formula	case	theory	H–H distance of the bond being formed [Å]	Mayer BO (H-H, forming)
transition state of the gas-phase protolysis SiH(N(CH3)2)(OH)2 + H2O → Si(N(CH3)2)(OH)3 + H2	singlet PES	ωB97X-D3(BJ)	1.16	0.36